When Hf-substituted α-PbO2-type TiO2 (4 Hf_Ti per 8 f.u.) (quasi-random site occupation (one cell), zero-stress geometry) is calculated with PBEsol (remark: the same calculation in r2SCAN+rVV10 missed its lab check; these methods wrongly put other TiO2 phases below rutile; the α-PbO2-type cell's phonons weren't tested), the total energy with respect to the rutile phase is -59.7 meV per formula unit.
We ran HSE06 on r2SCAN+rVV10 geometries on a cell of 16 TiO2 units in the α-PbO2 structure with 1 Ti exchanged for Ba and 2 O for F (energetically preferred among sampled configurations, mechanically free) (remark: the same calculation in r2SCAN+rVV10 missed its lab check; the rutile cell is partly reconstructed; the rutile cell can't hold a distortion that may lower it; the α-PbO2-type cell is partly reconstructed; these methods wrongly put other TiO2 phases below rutile; the α-PbO2-type cell's phonons weren't tested) and found that its total energy with respect to the rutile phase is -62.8 meV per formula unit.
We ran r2SCAN+rVV10 on anatase TiO2 with 2 Y for Ti and 2 F for O in 8 formula units (lowest arrangement found, stress-free) (remark: this method missed its lab check; the rutile cell is partly reconstructed; the anatase cell is partly reconstructed; these methods wrongly put other TiO2 phases below rutile) and found that its total energy with respect to the rutile phase is -129.0 meV per formula unit.
We ran r2SCAN+rVV10 on the 8-formula-unit cell of α-PbO2-phase TiO2 containing 1 Ga and 1 Ta in place of Ti atoms (energetically preferred among sampled configurations, mechanically free) (remark: this method missed its lab check; these methods wrongly put other TiO2 phases below rutile; the α-PbO2-type cell's phonons weren't tested) and found that its total energy with respect to the rutile phase is -31.5 meV per formula unit.
We ran HSE06 on r2SCAN+rVV10 geometries on Y-doped anatase TiO2 with 2 Y substituting for Ti and 1 oxygen vacancy per 8 formula units (energetically preferred among sampled configurations, mechanically free) (remark: the same calculation in r2SCAN+rVV10 missed its lab check; the anatase cell is probably only metastable; the anatase cell is partly reconstructed; these methods wrongly put other TiO2 phases below rutile) and found that its total energy with respect to the rutile phase is -93.4 meV per formula unit.
We ran HSE06 on r2SCAN+rVV10 geometries on anatase TiO2 co-doped with 2 La substituting for Ti and 2 interstitial Li per 8 formula units (energetically preferred among sampled configurations, mechanically free) (remark: the same calculation in r2SCAN+rVV10 missed its lab check; the anatase cell is partly reconstructed; these methods wrongly put other TiO2 phases below rutile) and found that its total energy with respect to the rutile phase is -189.4 meV per formula unit.
When α-PbO2-type TiO2 with 2 In for Ti and 1 W for Ti in 8 formula units (lowest arrangement found, stress-free) is calculated with r2SCAN+rVV10 (remark: this method missed its lab check; these methods wrongly put other TiO2 phases below rutile; the α-PbO2-type cell's phonons weren't tested), the total energy with respect to the rutile phase is -85.0 meV per formula unit.
When the 16-formula-unit cell of α-PbO2-phase TiO2 containing 1 Ca and 2 Ta in place of Ti atoms (energetically preferred among sampled configurations, mechanically free) is calculated with LDA (remark: the same calculation in r2SCAN+rVV10 missed its lab check; the rutile cell can't hold a distortion that may lower it; these methods wrongly put other TiO2 phases below rutile; the α-PbO2-type cell's phonons weren't tested), the total energy with respect to the rutile phase is -43.2 meV per formula unit.
We ran LDA on Ba-doped anatase TiO2 with 1 Ba substituting for Ti and 1 oxygen vacancy per 12 formula units (energetically preferred among sampled configurations, mechanically free) (remark: the same calculation in r2SCAN+rVV10 missed its lab check; the rutile cell is probably only metastable; the rutile cell is partly reconstructed; the rutile cell can't hold a distortion that may lower it; the anatase cell is partly reconstructed; these methods wrongly put other TiO2 phases below rutile) and found that its total energy with respect to the rutile phase is -141.9 meV per formula unit.
We ran PBEsol on brookite TiO2 with 4 In for Ti and 2 O vacancies in 8 formula units (lowest arrangement found, stress-free) (remark: the same calculation in r2SCAN+rVV10 missed its lab check; the rutile cell is probably only metastable; the brookite cell is probably only metastable; the brookite cell is partly reconstructed; these methods wrongly put other TiO2 phases below rutile; the brookite cell's phonons weren't tested) and found that its total energy with respect to the rutile phase is -158.6 meV per formula unit.
When a cell of 8 TiO2 units in the α-PbO2 structure with 1 Ti exchanged for Gd and 1 O for F (energetically preferred among sampled configurations, mechanically free) is calculated with PBEsol (remark: the same calculation in r2SCAN+rVV10 missed its lab check; the α-PbO2-type cell is partly reconstructed; these methods wrongly put other TiO2 phases below rutile; the α-PbO2-type cell's phonons weren't tested), the total energy with respect to the rutile phase is -35.6 meV per formula unit.
When α-PbO2-type TiO2 with 2 Gd for Ti and 1 O vacancy in 8 formula units (lowest arrangement found, stress-free) is calculated with r2SCAN+rVV10 (remark: this method missed its lab check; the α-PbO2-type cell is probably only metastable; the α-PbO2-type cell is partly reconstructed; these methods wrongly put other TiO2 phases below rutile; the α-PbO2-type cell's phonons weren't tested), the total energy with respect to the rutile phase is -149.0 meV per formula unit.
When anatase TiO2 co-doped with 1 Ga substituting for Ti and 1 interstitial H per 8 formula units (energetically preferred among sampled configurations, mechanically free) is calculated with PBEsol (remark: the same calculation in r2SCAN+rVV10 missed its lab check; these methods wrongly put other TiO2 phases below rutile), the total energy with respect to the rutile phase is -18.8 meV per formula unit.
When α-PbO2-type TiO2 with 2 Ga for Ti and 1 O vacancy in 12 formula units (lowest arrangement found, stress-free) is calculated with HSE06 on r2SCAN+rVV10 geometries (remark: the same calculation in r2SCAN+rVV10 missed its lab check; these methods wrongly put other TiO2 phases below rutile; the α-PbO2-type cell's phonons weren't tested), the total energy with respect to the rutile phase is 17.2 meV per formula unit.
We ran PBEsol on brookite TiO2 with 2 Ca for Ti and 2 O vacancies in 8 formula units (energetically preferred among sampled configurations, mechanically free) (remark: the same calculation in r2SCAN+rVV10 missed its lab check; the rutile cell is probably only metastable; the rutile cell is partly reconstructed; the brookite cell is probably only metastable; the brookite cell is partly reconstructed; these methods wrongly put other TiO2 phases below rutile; the brookite cell's phonons weren't tested) and found that its total energy with respect to the rutile phase is -121.6 meV per formula unit.
When brookite TiO2 with 2 Sc for Ti and 1 O vacancy in 8 formula units (lowest arrangement found, stress-free) is calculated with HSE06 on r2SCAN+rVV10 geometries (remark: the same calculation in r2SCAN+rVV10 missed its lab check; these methods wrongly put other TiO2 phases below rutile; the brookite cell's phonons weren't tested), the total energy with respect to the rutile phase is -65.1 meV per formula unit.